When HfTe₄(110) surface (P4/mcc) (9.2 Å film) is calculated with WC, the EA is 4.6 eV. We ran PBEsol on IrSrSi(100) surface (P4/nmm) (6.1 Å film) and found that its surface formation energy is 1.2 J m⁻².